When the reaction Al(C2H5)Cl* → Al(C2H5)* + Cl* on Al-terminated D023-ZrAl3(110) is calculated with rev-vdW-DF2 (remark: this method missed its lab check), the activation barrier from the adsorbed reactant is 0.12 eV.